Simulation summary

[r2SCAN] H at the Σ11 (332)[11̄0] symmetric tilt grain boundary in fcc Cu, interstitial solute, areal density 3.34 nm⁻²: shortest H–Cu interatomic distance = 1.74 Å, Bader charge on the hydrogen solute = -0.30 e, Δδn (normal expansion, relative to clean GB) = 0.07 Å